Computed values

At the PBE0-D3(BJ) level, the gas-phase reaction Zr(N(CH3)2)4 → Zr(CH3NCH2)(N(CH3)2)2 + HN(CH3)2 (remark: the same calculation in ωB97M-V missed its lab check on main-group barriers; the saddle lies below the separated products) shows an activation enthalpy at 298 K (one step) of 135.0 kJ/mol and an activation entropy at 298 K and 1 bar (one step) of -23 J/(mol K).
At the ωB97M-V//ωB97X-D3(BJ) level, the gas-phase reaction WCl5 + cyclo[NHSiH2NHSiH2] → W(NHSiH2NHSiH2Cl)Cl4 (second reactant: a molecular model of a silazane ring of two Si; surface modeled: silicon nitride) (remark: not checked against measurements; a structure keeps a stray imaginary mode; strong spin-orbit coupling is left out) shows an activation enthalpy at 298 K (from separated reactants, doublet path) of -65.7 kJ/mol.
At the r2SCAN-D4//PBE0-D3(BJ) level, the gas-phase reaction BiH2(NHtBu) → BiH + tBuNH2 (remark: not checked against measurements; the products need a change of spin) shows an activation enthalpy at 298 K (one step) of 129.8 kJ/mol.
According to ωB97M-V//PBE0-D3(BJ), the gas-phase reaction Bi(OiPr)3 + NH3 → Bi(NH2)(OiPr)2 + iPrOH (remark: not checked against measurements; the barrier from the reactants' complex may be much higher) has an activation enthalpy at 298 K (one step, from separated reactants) of 47.9 kJ/mol, a Gibbs energy of activation at 298 K and 1 bar (one step, from separated reactants) of 89 kJ/mol, a Gibbs energy of activation at 500 K and 1 bar (one step, from separated reactants) of 119 kJ/mol and a Gibbs energy of activation at 700 K and 1 bar (one step, from separated reactants) of 148 kJ/mol.
According to ωB97M-V//PBE0-D3(BJ), the gas-phase reaction Zn(dmap)2 + H2O → Zn(OH)(dmap) + Hdmap (dmap: 1-dimethylamino-2-propoxo) (remark: not checked against measurements; the saddle lies below the separated products; the reactants first form a complex; the barrier from the reactants' complex may be much higher) has an activation enthalpy at 298 K (one step, from separated reactants) of -29.3 kJ/mol, a Gibbs energy of activation at 298 K and 1 bar (one step, from separated reactants) of 18 kJ/mol, a Gibbs energy of activation at 500 K and 1 bar (one step, from separated reactants) of 51 kJ/mol and a Gibbs energy of activation at 700 K and 1 bar (one step, from separated reactants) of 83 kJ/mol.
According to CCSD(T)//ωB97X-D3(BJ), gas-phase ligand exchange between BCl₃ and SiH₄ to form BHCl₂ and SiH₃Cl (remark: not checked against measurements) has an activation enthalpy at 298 K (from separated reactants, singlet path) of 104.1 kJ/mol.
According to r2SCAN+rVV10//PBE0-D3(BJ), the gas-phase reaction Al(CH3CH(CH2)CH3)2(CH2CHCH2) → AlH(CH3CH(CH2)CH3)(CH2CHCH2) + CH3C(CH2)CH3 (remark: the same calculation in ωB97M-V missed its lab check on main-group barriers; the saddle lies below the separated products; a bond opens before this saddle, over an unknown barrier) has an activation enthalpy at 298 K (one step) of 101.8 kJ/mol.
At the ωB97M-V//PBE0-D3(BJ) level, the gas-phase reaction SnMe(NMe2)3 → SnHMe(NMe2)2 + MeN=CH2 (remark: not checked against measurements) shows an activation enthalpy at 298 K (one step) of 238.7 kJ/mol, a Gibbs energy of activation at 298 K and 1 bar (one step) of 242 kJ/mol, a Gibbs energy of activation at 500 K and 1 bar (one step) of 242 kJ/mol and a Gibbs energy of activation at 700 K and 1 bar (one step) of 242 kJ/mol.
At the ωB97M-V//PBE0-D3(BJ) level, the gas-phase reaction SiMe3(OEt) + NH3 → SiMe3(NH2) + EtOH (remark: not checked against measurements; the barrier from the reactants' complex may be much higher) shows an activation enthalpy at 298 K (one step, from separated reactants) of 143.3 kJ/mol, a Gibbs energy of activation at 298 K and 1 bar (one step, from separated reactants) of 190 kJ/mol, a Gibbs energy of activation at 500 K and 1 bar (one step, from separated reactants) of 223 kJ/mol and a Gibbs energy of activation at 700 K and 1 bar (one step, from separated reactants) of 255 kJ/mol.
At the ωB97M-V//ωB97X-D3(BJ) level, the gas-phase abstraction Rh(C2H4)2(acac) + OH → Rh(CH3C(O)CHC(CH2)O)(C2H4)2 + H2O (acac: acetylacetonate) (remark: this method missed its lab check on activation energies) shows an activation enthalpy at 298 K (from separated reactants, doublet path) of 2.0 kJ/mol.
At the ωB97M-V//ωB97X-D3(BJ) level, the gas-phase silylation reaction MoO₂F₂ + SiH₂Cl₂ → MoO₂(SiHCl₂)F + HF (remark: not checked against measurements) shows an activation enthalpy at 298 K (from separated reactants, singlet path) of 178.7 kJ/mol.
At the ωB97M-V//PBE0-D3(BJ) level, the gas-phase reaction TiBr4 + H2 → TiHBr3 + HBr (remark: not checked against measurements) shows an activation enthalpy at 298 K (one step, from separated reactants) of 166.0 kJ/mol, a Gibbs energy of activation at 298 K and 1 bar (one step, from separated reactants) of 195 kJ/mol, a Gibbs energy of activation at 500 K and 1 bar (one step, from separated reactants) of 216 kJ/mol and a Gibbs energy of activation at 700 K and 1 bar (one step, from separated reactants) of 238 kJ/mol.